{"formula": "La2ScIr4Ge3", "sg": "P-4m2", "xc": "r2SCAN", "reflectance dip wavelength [nm]": 670, "minimum reflectance of the dip [%]": 40}
{"formula": "Nb5Ni4As4", "sg": "I4/m", "xc": "r2SCAN", "reflectance (λ = 450 nm) [%]": 50, "reflectance (λ = 550 nm) [%]": 52, "reflectance (λ = 633 nm) [%]": 52, "reflectance (λ = 650 nm) [%]": 53}
{"formula": "NaBa2AmO6", "sg": "Fm-3m", "xc": "r2SCAN with spin–orbit coupling", "r2SCAN band gap with spin-orbit coupling [eV]": 1.67}
{"formula": "PaHf2Se6", "sg": "C2/m", "xc": "r2SCAN+rVV10", "electric field gradient Vzz at Hf [×10²¹ V/m²]": -4.98, "asymmetry parameter of the electric field gradient at Hf": 0.41, "magnitude of the Hf quadrupole coupling constant [MHz]": 406, "highest NQR transition frequency for Hf [MHz]": 85.5}